3C-CSi (F-43m), Nb dopant on a C site, growth conditions chosen to minimise the dopant's formation energy, chemical potentials of -1.08 eV (Nb) and -0.33 eV (C) referenced to the elements | r2SCAN with HSE06 band edges (remark: not converged with the cell's size; an unsure finite-size correction; not checked against measurements) | energy of formation for net charge +3 with the electron chemical potential at the VBM: 5.70 eV
HfO₂ on the Ga-terminated GaAs(001) surface, O atom (bonded to 1 Ga at 1.85 Å and 2 Hf at 2.03 to 2.19 Å; 1.2 Å into the amorphous HfO2 from the interface) in a stack | r2SCAN ΔSCF on HSE06 geometries (remark: atoms' shifts narrowly missed their lab check; one small model of the interface) | O 1s XPS peak shift towards higher binding energy from the average position inside the amorphous HfO₂: 0.05 eV